rev-vdW-DF2//r²SCAN+rVV10 run on InP (110) surface, no adsorbates, removal of one surface atom as In(g), 1.47 nm² surface cell (remark: not checked against measurements; an upper bound) finished: removal energy (at the easiest site found, with any ligands taken from the surface) = 4.62 eV